According to rev-vdW-DF2, the elementary step HCOOH* ⟶ CHOH* + O* on a Ru(0001) surface precovered with 2,4-dimethylpentadienyl (C7H11) at 1.3 nm⁻² (1.59 nm² cell, dmpd: 2,4-dimethylpentadienyl) (remark: this method missed its lab check on clean surfaces' barriers; the clean surface's cell may differ in width) has a transition-state energy relative to that on the clean surface, both referenced to the gas phase of 0.10 eV.